DFT results

formula & symmetry & case & theory & remark & result \\
\hline
monoclinic HfO$_{2}$ & - & N$_{\mathrm{i}}$-N$_{\mathrm{i}}$, charge 0, atom: N with 1 N at 1.14 Å and 3 Hf at 2.26 to 2.88 Å, part of the defect & r²SCAN ΔSCF & such values missed their lab check & N 1s core-level shift with respect to N_O in the -1 charge state 5.47 eV; initial-state term of ΔE$_{B}$(N 1s) (reference: N on the O site, defect charge -1) 5.11 eV; final-state component of the N 1s CLS (vs. N_O with q = -1) 0.36 eV \\
the aqueous cleavage of the Si-O bond of Si(OH)3-OPO(OH)2 (a cluster model of phosphosilicate glass) by water & - & 3 further explicit waters, in pure water, associative path & ωB97M-V/SMD//B3LYP-D4 & this method missed its lab check & G$_{rel}$ of the reactant complex (RC) at 25 °C, with the infinitely separated reactants set to zero -18.6 kJ/mol; relative Gibbs energy of intermediate 1 (adduct, 25 °C, separated reactants = 0) 16.5 kJ/mol; relative Gibbs energy of TS2 (hydrogen transfer, 25 °C, separated reactants as zero) 28.2 kJ/mol; Gibbs free energy change from the separated reactants to the second intermediate, an adduct, at 25 °C 19.2 kJ/mol; relative Gibbs energy of TS3 (Si-O scission, 25 °C, separated reactants = 0) 19.3 kJ/mol; G$_{rel}$ of the product complex (25 °C, reference: infinitely separated reactants) -16.4 kJ/mol \\
anatase (TiO$_{2}$) & - & V$_{\mathrm{Ti}}$ defect, charge 0, spin 1, about C1 symmetry, nucleus: O with 1 O at 1.21 Å and 2 Ti at 2.47 to 2.69 Å, 1.21 Å from the atom with the most spin & PBEsol on HSE06 geometries & the state is in doubt & isotropic ¹⁷O hyperfine constant A$_{iso}$ -15.7 MHz; axial component of the ¹⁷O hyperfine tensor, (A∥ − A$_{iso}$)/2 38.9 MHz; nuclear quadrupole coupling constant of ¹⁷O -8.92 MHz; spin-up minus spin-down electron count in the atom's Voronoi cell 0.864 electrons \\
gas-phase reaction [InCl2Br]2 → 2 InCl2Br & - & - & a collision-limit estimate on PBE0-D3(BJ) & not checked against measurements & log10 of an upper bound on the high-pressure rate constant in s⁻¹ at 200 °C 5.8; log10 of an upper bound on the high-pressure rate constant in s⁻¹ at 300 °C 8.2; log10 of an upper bound on the high-pressure rate constant in s⁻¹ at 400 °C 9.8 \\
freestanding (101)-oriented tetragonal ZrO$_{2}$ (P42/nmc) thin film with a thickness of 2 cation layers & - & each surface loses 4 O per 45 Å² cell and gains 2 F per O lost, hkl referred to a 3.6 × 3.6 × 5.2 Å cell & HSE06 on r²SCAN+rVV10 geometries & not checked against measurements; the film left that phase as it relaxed, and what it became depends on the search; the phase may yet survive in DFT & slab excess energy over the bulk crystal and isolated HF and H$_{2}$O at 0 K, divided by the combined area of both faces -1.229 J m⁻²; E$_{form}$ referenced to monoclinic P21/c bulk and free molecular HF and H$_{2}$O at 0 K -776.4 meV per cation; E$_{sub}$ per substitution of 2 F for one O on the pristine slab, using HF and producing H$_{2}$O (negative when energetically favoured) -1.656 eV; absolute electrostatic potential energy difference between the vacuum regions on either side of the slab 0.00 eV \\
hydroxylated wurtzite ZnO(0001), with 5.6 bridging OH per nm², after replacing 1.8 OH per nm² by F & - & 1.08 nm² cell & r²SCAN+rVV10 & the polar slab has an unscreened field & mean QTAIM (Bader) atomic charge in the starting surface, surface Zn subsequently bonded to 1 added F 1.32 e; mean net atomic charge (Bader) after modification, surface Zn with 1 added F neighbours 1.33 e; avg. Zn-O back bond length, surface before modification, intact bonds, surface Zn with 1 added F 2.037 Å; mean bond distance from surface Zn carrying 1 added F to its back-bonded O neighbors, intact bonds, after modification 2.024 Å \\
the Σ59 (553)[1-10] symmetric tilt grain boundary in CsCl-type RhAl & - & - & DFT-r2SCAN & not checked against measurements & grain boundary energy (γ$_{gb}$) 1.611 J m⁻²; interfacial excess volume per unit area 0.46 Å \\
an isolated pair of neutral Na and Ag atoms & - & lowest electronic state found & scalar-relativistic r²SCAN & - & ε$_{HOMO}$(R = 0.5 Å) -5.49 eV; ε$_{HOMO}$(R = 0.6 Å) -6.31 eV; ε$_{HOMO}$(R = 0.7 Å) -5.00 eV; ε$_{HOMO}$(R = 0.8 Å) -4.30 eV; ε$_{HOMO}$(R = 0.9 Å) -3.75 eV; ε$_{HOMO}$(R = 1 Å) -3.37 eV \\
TiN & Fm$\bar{3}$m & Cl$_{\mathrm{i}}$ defect, another low-energy configuration, substitutional Cl on the N sublattice with the ejected N left off-lattice, Cl with 6 Ti and 10 N neighbors and 0.13 Å from the closest N site of the perfect crystal & DFT-r2SCAN & - & ħω_min of the three Cl normal modes (frozen host) 38 meV; second-lowest of the three local vibrational mode energies of Cl (host atoms fixed) 43 meV; vibrational quantum hν of Cl in a rigid host (stiffest of three modes) 45 meV \\
AlN & - & Al$_{\mathrm{N}}$ defect, S = 3/2 center, net charge +1, symmetry ~C3v & PBEsol on HSE06 geometries & such values missed their lab check; not corrected for spin contamination; values under 150 MHz may be the supercell's & electron spin dipole-dipole part of the fine-structure parameter D -78 MHz; magnitude of the zero-field splitting parameter E (spin-spin contribution only) 0.00 MHz \\
the gas-phase dissociative ionization e⁻ + Si(OH)(OEt)2 → Si(OH)(OEt) + OEt⁺ (rearranged) + 2 e⁻ & - & - & r²SCAN-D4//ωB97X-D3(BJ) & not checked against measurements & thermochemical onset at 0 K 9.32 eV \\
a-SiO$_{2}$, surface OH number density = 4.1 per nm² & - & etch step (*O)3SiF + H2O(g) → (*O)2SiF(OH) + *OH (H2O breaking the Si-O back bond), Si site with initial d(Si–F) = 1.59 Å and d(Si–O) = 1.60, 1.63, 1.63 Å, 1.45 nm² supercell & r²SCAN+rVV10 & one patch of a glass that a learned potential made; one site of one small amorphous model; the reference surface relaxed to a lower form; the surface is metastable, as it has a lower form & equilibrium length of the newly formed Si-O bond in the optimized product structure 1.61 Å; equilibrium length of the newly formed O-H bond in the optimized product structure 0.96 Å \\